Calculated properties

## CsCuCdSeS (C2/m)
r2SCAN+rVV10 results
remark: doubtful: the cell and its end members may not have kept one structure
energy relative to the composition-weighted average of CsCuCdSe2 and CsCuCdS2 in their Cmme forms: 3.516 meV atom⁻¹